ordered Pb2SnSTe0.5Se1.5 in C2, monoclinic by r²SCAN (remark: doubtful) -> hole conductivity effective mass (directional harmonic mean) 0.113 m_e